Simulation summary

According to DFT-r2SCAN, YIrGa2 (Cmcm) has a ρ of 9.56 g/cm^3, an atomisation energy per atom of 5.06 eV per atom and an electronic density of states at the Fermi level N(EF) of 0.596 per eV per atom.